Task: estimate the GGA-PBEsol result for Ni12AlAgCu2 (P-1, no. 2) ((010) in-plane biaxial strain of +3%, no out-of-plane cell relaxation).
Answer: density of electronic states g(E) within roughly 0.4 eV on either side of the Fermi level 1.363 states/eV per atom, spin polarization around the Fermi energy -45.59 %, largest atomic spin magnetic moment 0.516 μ_B, strain energy 26.13 meV per atom and average in-plane stress (tensile positive) 11.68 GPa

Q: What does MVS give for TiCoNiAl (P42/mmc, no. 131)?
A: The density of electronic states g(E) within roughly 0.4 eV on either side of the Fermi level is 0.771 states/eV per atom.

Q: What does GGA-PBEsol give for Ga2B5N6P (R3m, no. 160) ((0001) plane strained biaxially by +2%)?
A: The density of electronic states g(E) within roughly 0.4 eV on either side of the Fermi level is 0.036 states/eV per atom, the strain energy is 9.683 meV per atom and the average in-plane stress (tensile positive) is 9.758 GPa.

Q: What does r²SCAN give for La2SbSe (Fd-3m)?
A: The density of electronic states g(E) within roughly 0.4 eV on either side of the Fermi level is 0.424 states/eV per atom and the energy relative to the P4/mmm ordering is -15.30 meV per atom.

Task: estimate the TASK result for Sn13C (I-4m2, no. 119).
Answer: density of electronic states g(E) within roughly 0.4 eV on either side of the Fermi level 0.156 states/eV per atom

Task: estimate the GGA-PBEsol result for SrCuO6I (P-31c) (-3% biaxial strain in the (0001) plane, other dimensions held) (remark: doubtful: the average over energy may be far from the value at the Fermi level itself, and can even change the other way).
Answer: density of electronic states g(E) within roughly 0.4 eV on either side of the Fermi level 0.552 states/eV per atom

Task: estimate the TM result for ScNbMnFe (F-43m, no. 216).
Answer: density of electronic states g(E) within roughly 0.4 eV on either side of the Fermi level 0.999 states/eV per atom, spin polarization around the Fermi energy -19.81 % and largest atomic spin magnetic moment 0.257 μ_B

Q: What does vdW-DF-cx give for SrMg2Ir4Si4 (I-42m, no. 121)?
A: The density of electronic states g(E) within roughly 0.4 eV on either side of the Fermi level is 0.381 states/eV per atom.

Q: What does LDA give for Ti3CrCN (Amm2) (spins 120° spiral)?
A: The density of electronic states g(E) within roughly 0.4 eV on either side of the Fermi level is 0.600 states/eV per atom, the largest atomic spin magnetic moment is 0.240 μ_B and the E − E(FM start) is -1.202 meV per Cr atom.

Q: What does GGA-PBEsol give for RbLi2CrO4 (I-42m, no. 121) (magnetic ordering: ferromagnetic)?
A: The density of electronic states g(E) within roughly 0.4 eV on either side of the Fermi level is 0.303 states/eV per atom, the spin polarization around the Fermi energy is 95.38 % and the largest atomic spin magnetic moment is 0.738 μ_B.

Q: What does LDA give for Sn2WMoSe8 (P3m1) (+6.75% shear strain between [0001] and [1-100])?
A: The density of electronic states g(E) within roughly 0.4 eV on either side of the Fermi level is 0.292 states/eV per atom.

Q: What does r²SCAN give for TaNbVWTe8 (Cm, no. 8) ((100) plane strained biaxially by +1.5%)?
A: The density of electronic states g(E) within roughly 0.4 eV on either side of the Fermi level is 0.418 states/eV per atom, the spin polarization around the Fermi energy is -1.76 % and the largest atomic spin magnetic moment is 1.673 μ_B.

Task: estimate the r2SCAN-L result for Zr2MnRh (Immm, no. 71).
Answer: density of electronic states g(E) within roughly 0.4 eV on either side of the Fermi level 0.577 states/eV per atom

Q: What does LDA give for UIrSi2 (Immm, no. 71)?
A: The density of electronic states g(E) within roughly 0.4 eV on either side of the Fermi level is 1.622 states/eV per atom, the spin polarization around the Fermi energy is 56.22 % and the largest atomic spin magnetic moment is 1.447 μ_B.

Task: estimate the GGA-PBEsol result for LaTa2Fe3 (P4/mmm, no. 123) (opposite spins on successive (110) layers).
Answer: density of electronic states g(E) within roughly 0.4 eV on either side of the Fermi level 0.900 states/eV per atom, largest atomic spin magnetic moment 0.000 μ_B and ΔE relative to the FM-initialized calculation -2.07 meV per Fe atom

Task: estimate the rVV10 result for ZrTi4Se10 (P-3m1, no. 164).
Answer: density of electronic states g(E) within roughly 0.4 eV on either side of the Fermi level 0.399 states/eV per atom